DFT results

LaPtPdIn in R3m, (11-20) surface, 6.9 Å film by HSE12s+SOC (remark: doubtful: it includes the strain energy of another functional's geometry) => E_surf 1.1 J m⁻²
(10-10) AgMnSe2 surface in P-3m1, 9.8 Å film by r2SCAN+rVV10 => E_surf 0.6 J m⁻²
Ni4Cu3Al in I4/mmm, (100) surface, 9.0 Å film by SevenNet-0 (machine-learned potential) => E_surf 1.8 J m⁻²
(11-20) HfTiNi2Si2 surface in R3m, 6.0 Å film by MACE-MPA-0 (machine-learned potential) => E_surf 2.0 J m⁻²
(110) LiGaO2 surface in I-42d, 9.5 Å film by MACE-MPA-0 (machine-learned potential) => E_surf 1.2 J m⁻²
Ti2Si in I4/mcm, (100) surface, 9.1 Å film by HSE12s (remark: doubtful: it includes the strain energy of another functional's geometry) => E_surf 3.0 J m⁻²
InGa4PAs4 in Imm2, (010) surface, 8.1 Å film by PBEsol+D3 (remark: doubtful: it includes the strain energy of another functional's geometry) => E_surf 0.8 J m⁻²
(11-20) CuSiAsS surface in R3m, 5.6 Å film by PBEsol => E_surf 0.7 J m⁻²
(010) TaNb3Mo surface in P-1, 10.3 Å film by optB88-vdW (remark: doubtful: it includes the strain energy of another functional's geometry) => E_surf 2.6 J m⁻²
(11-20) MgCN2 surface in R-3m, 4.9 Å film by PBEsol => E_surf 0.8 J m⁻²
(010) W3Mo2Ni surface in Amm2, 9.7 Å film by HISS (remark: doubtful: it includes the strain energy of another functional's geometry) => E_surf 3.6 J m⁻²
(101) Mg3IrAu2 surface in P4/mmm, 15.0 Å film by PBEsol => E_surf 1.5 J m⁻²
(100) VCo4Ga3 surface in I4/mmm, 4.0 Å film by MACE-MPA-0 (machine-learned potential) => E_surf 1.7 J m⁻²
(10-10) Na6OTe2 surface in P-3m1, 11.8 Å film by MACE-MPA-0 (machine-learned potential) => E_surf 0.4 J m⁻²
(010) BaPtAuBiSb surface in P21/m, 9.6 Å film by SevenNet-l3i5 (machine-learned potential) => E_surf 0.4 J m⁻²
(010) Cs2Cd2OSe2 surface in C2/m, 4.3 Å film by r2SCAN+D4 => E_surf 0.4 J m⁻²
(10-10) La2Ir surface in P-3m1, 7.3 Å film by r2SCAN => E_surf 0.9 J m⁻²
(010) Ba2Sr2Ca3 surface in P-1, 17.0 Å film by HSE06 (remark: doubtful: it includes the strain energy of another functional's geometry) => E_surf 0.4 J m⁻²
(110) AgAl3 surface in P4/nmm, 10.2 Å film by PET-MAD-S 1.6 (machine-learned potential) => E_surf 1.1 J m⁻²
(11-20) B4P2AsSb surface in R3m, 5.1 Å film by vdW-DF2 (remark: doubtful: it includes the strain energy of another functional's geometry) => E_surf 1.1 J m⁻²
(10-10) Mg3La3Pd2In surface in P-62m, 19.6 Å film by HSE06 (remark: doubtful: it includes the strain energy of another functional's geometry) => E_surf 1.0 J m⁻²
CoPTe in P21/c, (010) surface, 8.7 Å film by r2SCAN => E_surf 1.1 J m⁻²
(100) Ir2Co4Pt surface in Imm2, 3.9 Å film by r2SCAN (remark: doubtful: it includes the strain energy of another functional's geometry) => E_surf 2.4 J m⁻²
(10-10) MgAl2B6 surface in P6/mmm, 18.2 Å film by HSE06 (remark: doubtful: it includes the strain energy of another functional's geometry) => E_surf 3.0 J m⁻²
(110) WMoSi2 surface in P4mm, 6.7 Å film by MS-PBEl (remark: doubtful: it includes the strain energy of another functional's geometry) => E_surf 2.3 J m⁻²
(110) Ta5W4Ru surface in P4/mmm, 9.0 Å film by SCAN+rVV10 (remark: doubtful: it includes the strain energy of another functional's geometry) => E_surf 3.3 J m⁻²
(110) TiVMoCo surface in P4mm, 8.5 Å film by optB86b-vdW (remark: doubtful: it includes the strain energy of another functional's geometry) => E_surf 2.6 J m⁻²
Pb5S4Te in Immm, (001) surface, 10.6 Å film by PET-OMAD-S (machine-learned potential) => E_surf 0.5 J m⁻²
(10-10) LaC8 surface in P6/mmm, 8.6 Å film by r2SCAN => E_surf 2.2 J m⁻²
ScGeSe in P4/nmm, (100) surface, 9.2 Å film by N12 (remark: doubtful: it includes the strain energy of another functional's geometry) => E_surf 1.1 J m⁻²
(101) FeCo4Ga5 surface in P4/mmm, 11.1 Å film by N12 (remark: doubtful: it includes the strain energy of another functional's geometry) => E_surf 2.5 J m⁻²
Sn2GeSiO8 in Imm2, (100) surface, 9.7 Å film by WC (remark: doubtful: it includes the strain energy of another functional's geometry) => E_surf 1.2 J m⁻²